Calculated properties

According to r2SCAN meta-GGA, the interstitial C-C pair in copper (Cu) in Fm-3m, cubic (108-site supercell, 4.38 Å apart, sharing no host neighbours, each C beside 6 Cu) has a relaxation volume change ΔV_rel on pairing of -0.2 Å³, a max. displacement of a matrix atom of 0.13 angstrom, a q_Bader(C) of -0.93 e and a closest C-Cu contact of 1.91 angstrom.
At the DFT-LDA level, wz-ZnO with a cation-site Cd concentration of 25% ((0001) film at -1% biaxial strain, one quasi-random Zn36Cd12O48 cell) (remark: not checked against measurements; the gap is narrow, which makes responses unsure) shows an ε_11^S (static, ⊥ c) of 11.24 and an ε_33^S (static) of 11.67.
According to r2SCAN-D4/SMD//B3LYP-D4 with no outer waters, the aqueous conversion of [Pb(NH3)(OH)(H2O)2]⁺ (distorted seesaw, singlet) to [Pb(NH3)(OH)(H2O)]⁺ (trigonal pyramidal, singlet) (balanced by liquid water) (remark: not checked against measurements) has a standard Gibbs free energy change at 25 °C of 1.2 kJ/mol.
At the r2SCAN ΔSCF on r2SCAN+rVV10 geometries level, an N atom (bonded to 2 C and Si; accepting an H bond from O) of intact adsorbed SiMe2(NMe2)2 on hydroxylated (-111) face of monoclinic-phase HfO₂ bearing 2.3 terminal and 2.3 bridging OH groups per square nanometer (coverage 0.76 per nm²) (remark: its lab check passed, but had no case like this) shows a N 1s core ionization energy (relative to the vacuum level of the surface with no adsorbate, calibrated using one experimental peak) of 403.81 eV.
At the r2SCAN meta-GGA level, Fᵢ in cubic gallium phosphide shows a closest fluorine–phosphorus distance, charge state +1 of 1.74 angstrom.
According to scalar-relativistic r2SCAN, an isolated pair of neutral Se and Ta atoms (lowest electronic state found, the interaction energy over the bare nuclei's repulsion) (remark: not checked against measurements) has a V(r)/[Z₁Z₂e²/(4πε₀r)] at a separation of 0.8 Å of 0.0112 and a V(r)/[Z₁Z₂e²/(4πε₀r)] at a separation of 0.9 Å of 0.00772.
At the r2SCAN+rVV10 level, a gain peak (mostly the rock of CH3 bonded to O) in the infrared difference spectrum (after less before, reacting groups only, field normal to the surface, 20 cm-1 line width) of the step Si-H* + Si(nPr)(OMe)3 → Si-Si(nPr)(OMe)2* + MeOH on H-passivated Si(100)-2×1 surface made up of H–Si–Si–H dimers (1.2 nm² cell) (remark: the product may have lower forms) shows a vibrational frequency in the harmonic approximation of 1191 cm-1.
At the r2SCAN+rVV10//rev-vdW-DF2 level, a layer of surface-bound CH₃O on (021)-oriented ZrSi₂ with silicon termination (unit cell with c < a < b) (0.92 nm² cell) (remark: not checked against measurements) shows a ΔE_f per adsorbate at θ = 1.1 nm⁻² (ref. CH₄(g), H₂O(g), H₂(g)) of -0.50 eV and a ΔE_f per adsorbate at θ = 3.3 nm⁻² (ref. CH₄(g), H₂O(g), H₂(g)) of -0.36 eV.
According to DD-PBE0, F_O in amorphous In-Ga-Zn-O (In:Ga:Zn = 1:3:6) (Fermi level at the conduction band minimum, against ½F2 and ½O2) (remark: a learned potential made the glass; not checked against measurements; some of its traps are shallow in r2SCAN, and may ionise in a larger cell) has a σ of the defect formation energy E^f over all sampled sites for q = -1 of 0.39 eV.
According to B2GP-PLYP-D3(BJ)//ωB97X-D3(BJ), the gas-phase dissociation CH2=CMeCOOMe → CH3C(CH2)CO2 + CH3 (parent molecule: methyl methacrylate) (remark: not checked against measurements) has a 0 K bond dissociation energy of 3.60 eV.
At the r2SCAN+rVV10 level, wz-Al₀.₆₇Sc₀.₃₃N with a cation-site La concentration of 8.33% ((0001) film at +2% biaxial strain, one quasi-random Al28Sc16La4N48 cell) (remark: this method missed its lab check) shows an electromechanical coupling coefficient k_t² of 24.8 %.
According to r2SCAN+rVV10, the reaction Al-O + HF → Al-F + H-O of one molecule with one Al-O bond in amorphous Al2SiO5 (at one 1.72 Å bond picked for a low transition state, with the attacked Al bonded to 4 O, and the leaving O to 1 Si and 1 Al at an angle of 156° to the bond) (remark: this method missed its lab check on reaction energies; a learned potential made the glass; other bonds change too; the search is unsure in glasses with a metal; the molecule splits at another bond first; the attacked bond doesn't fully break) has an E(product) − E(empty glass) − E(free molecule) of -1.52 eV.
According to r2SCAN+rVV10, the etch step *RhF3 + *F → RhF4(g) (the Rh is an adatom, and takes F from the terrace) on Rh(111) with a terrace F coverage of 9.1 nm⁻² (0.99 nm² cell) (remark: its electronic state is in doubt; r2SCAN+rVV10's magnetism here may be an artefact; the open-shell product is less sure) has a ZPE(separated products) − ZPE(reactants) of 0.00 eV.
According to r2SCAN+rVV10, wurtzite-type AlN with magnesium substituted on 16.7% and titanium on 16.7% of the cation sites ((0001) film at 0% biaxial strain, one quasi-random Al32Mg8Ti8N48 cell, single domain) (remark: this method missed its lab check) has an effective thin-film piezoelectric coefficient d33,f (substrate-clamped, along the surface normal) of 7.33 pm/V.
At the HSE06 on r2SCAN+rVV10 geometries level, the polar Pca2₁ phase of HfO₂ with 6.25 cat.% Ca and 6.25 cat.% Mo (stress-free, one quasi-random Hf28Ca2Mo2O64 cell, uniform polarization reversal with oxygen crossing the cation planes, through Pbcm) (remark: not checked against measurements) shows a polarization reversal barrier of 171.9 meV per formula unit.
According to rev-vdW-DF2, HCl adsorbed on the clean Ni(111) surface (coverage 1.20 per nm², intact) (remark: at best metastable, as a reacted form is lower in r2SCAN+rVV10) has a shortest Cl(adsorbate)-Ni(surface) bond length of 2.56 angstrom.
At the ωB97M-V//ωB97X-D3(BJ) level, gaseous IrI2 (name: iridium diiodide) (remark: not checked against measurements; probably a little low, as the bonds to iodine come out too short) shows an electron affinity (vertical) of 3.24 eV and a vertical detachment energy of the anion of 3.41 eV.
According to r2SCAN+rVV10, the reaction Ru(PhEt)(Et-chd) → Ru(PhEt)* + Et-chd (Ru(PhEt)(Et-chd) = (1-ethyl-1,4-cyclohexadiene)(ethylbenzene)ruthenium) on Cu2O(100) with 5.6 bridging OH per nm² (a model of copper's native oxide) (1.43 nm² cell) has a minimum possible magnitude of the transition state's imaginary frequency of 28 cm-1.
At the dielectric-dependent r2SCAN hybrid on r2SCAN geometries level, the 30-degree Shockley partial in carbon (C) in Fd-3m, cubic (Burgers vector 1/6⟨112⟩, line along ⟨110⟩, glide plane (111), core structure: shuffle set, without the glide set's core column, dipole array with cores 12 Å apart) (remark: the same calculation in HSE06 missed its lab check) shows a topmost filled level measured from the top of the bulk valence band, at a bulk gap of 5.59 eV of 0.36 eV and an E_LUMO − E_VBM(bulk) (bulk E_g = 5.59 eV) of 3.37 eV.
At the GGA-PBEsol level, polar orthorhombic (Pca21) ZrO2 with Sc on 3.12% of the cation sites and Ta on 3.12% of the cation sites (stress-free, one quasi-random Zr30ScTaO64 cell, single domain, axis 1 the long one and 3 along the polarization as counted from fluorite) (remark: not checked against measurements) shows a 33 component of the piezoelectric stress tensor e of -1.54 C/m2, a 31 component of the piezoelectric stress tensor e of -1.65 C/m2, a 32 component of the piezoelectric stress tensor e of -1.80 C/m2, a 15 component of the piezoelectric stress tensor e of -0.28 C/m2 and a 24 component of the piezoelectric stress tensor e of 0.78 C/m2.
According to scalar-relativistic r2SCAN, an isolated neutral Zr–Pb atom pair (lowest electronic state found, head-on collision, by centre-of-mass energy) (remark: not checked against measurements; r2SCAN's free Zr atom has a configuration that isn't the lowest in CCSD(T); lacks spin-orbit coupling, which matters here) has a r_min(E = 1 eV) of 2.160 angstrom, a r_min(E = 3 eV) of 2.045 angstrom, a r_min(E = 10 eV) of 1.824 angstrom, a r_min(E = 30 eV) of 1.568 angstrom and a r_min(E = 100 eV) of 1.260 angstrom.
At the ωB97M-V/SMD//B3LYP-D4 level, the aqueous cleavage of the Sn-O bond of Sn(OH)3-OIn(OH)2(H2O) (a cluster model of an oxide of In, Ga, Zn or Sn, such as IGZO or ITO) by water (3 further explicit waters, in pure water, hydrolysis) (remark: this method missed its lab check; includes the metal's uptake of water; the metal may hold too few waters; forms with a further bridge, which can be much lower, were left out) shows an electronic energy ΔE of the prereaction complex referenced to the free reactants of -162.1 kJ/mol, an electronic barrier to Sn–O bond scission measured from the separated reactants of -112.6 kJ/mol and an electronic energy of the product complex relative to the isolated reactants of -121.6 kJ/mol.
At the PBE0-D3(BJ) on r2SCAN+rVV10 geometries level, the reaction Al-O + HBr → Al-Br + H-O of one molecule with one Al-O bond in amorphous phase of Al₂O₃ (at one 1.91 Å bond picked as typical, with the attacked Al bonded to 5 O, and the leaving O to 4 Al at angles of 91°, 92° and 156° to the bond) (remark: a learned potential made the glass; the molecule falls apart with no barrier; the attacked bond doesn't fully break) shows a computed Γ–Γ gap of the periodic cell in the product configuration of 5.58 eV.
According to GGA-PBEsol, wurtzite ZnO with S on 4.17% of the anion sites (stress-free, Zn48O46S2 cell) (remark: not checked against measurements) has a lattice constant a of 3.250 angstrom and a unit-cell dimension along the c axis of 5.251 angstrom.